| Crystal | Space group | Case | Functional | Result |
|---|---|---|---|---|
| wurtzite GaN | P63mc | Al on Ga's site next to Li on Ga's site, charge -1, spin 1/2, about C1 symmetry, nucleus: Ga with 4 N at 1.93 to 1.97 Å, 1.94 Å from the atom with the most spin | r²SCAN on HSE06 geometries | nuclear quadrupole coupling constant (NQCC) of gallium-69 15.0 MHz; Voronoi spin population of the atom -0.007 electrons |
| monoclinic gallia | - | Tc on the Ga site, charge +1, spin 3/2, on the Ga site with 6 O at a mean 2.00 Å, about Cs symmetry, nucleus: Ga with 4 O at 1.82 to 1.86 Å, 3.38 Å from the atom with the most spin, mean of 2 alike, the higher in isotropic coupling's size of 2 such | hybrid DFT (HSE06) | nuclear quadrupole coupling constant (NQCC) of gallium-69 17.0 MHz; η 0.01; Voronoi spin population of the atom 0.006 electrons; l = 0 projected spin population in the atom's PAW sphere 0.003 electrons; N_p↑ − N_p↓ in the atom's PAW sphere 0.004 electrons; atomic d spin population ρ_d (PAW sphere) 0.002 electrons |